Simulation summary

Formula, Case, Functional, Shortest nonbonded distance from adsorbate O to surface Cl [Å], Largest change in O-O bond length on adsorption [Å]
O2 on chlorine-terminated monoclinic HfO2(-111) with terminal and bridging Cl densities of 2.3 and 6.9 per nm², "not dissociated, surface concentration 0.76E14 cm-2", r²SCAN+rVV10, 3.26, 0.000